According to LDA, rock-salt lanthanum monosulphide has an electronic density of states near the Fermi level (within about 0.2 eV) of 0.556 states/eV per atom and an average vF of 7.100 10⁵ m/s.
At the GGA-PBEsol level, TiIrSi2 [P21/m] (+2.25% uniaxial strain along [001], other dimensions held) shows an electronic density of states near the Fermi level (within about 0.2 eV) of 0.588 states/eV per atom, an elastic strain energy of 5.155 meV atom⁻¹ and a uniaxial stress (tension positive) of 5.072 GPa.
At the PBE+SOC level, TaW3 [Ama2] shows an electronic density of states near the Fermi level (within about 0.2 eV) of 0.641 states/eV per atom.
At the revPBE level, Cu6InSn [P4/mmm] (on the lattice of Ag6InSn) (remark: doubtful) shows an electronic density of states near the Fermi level (within about 0.2 eV) of 0.413 states/eV per atom.
According to GGA-PBE, C5Hf2Nb2Ti [I4mm] (at 2 GPa) has an electronic density of states near the Fermi level (within about 0.2 eV) of 0.272 states/eV per atom.
According to GGA-PBEsol, AlC2InTi6 [P4/mmm] has an electronic density of states near the Fermi level (within about 0.2 eV) of 0.615 states/eV per atom, a shear modulus (VRH average) of 105.4 GPa, a Hill Young's modulus EH of 259.7 GPa, an elastic stiffness coefficient c11 of 333.8 GPa, an elastic stiffness coefficient c12 of 76.75 GPa and an elastic stiffness coefficient c13 of 73.52 GPa.
At the SCAN level, Si2GeSn [Pmma] (+1.6% uniaxial strain along [100]) shows an electronic density of states near the Fermi level (within about 0.2 eV) of 0.079 states/eV per atom.
At the SCAN level, HfO6Pb2Ru [Fm-3m] (remark: doubtful: the run may have ended in a false, metastable or unconverged electronic or spin state) shows an electronic density of states near the Fermi level (within about 0.2 eV) of 0.611 states/eV per atom and a maximum atom-resolved spin moment of 0.000 μB.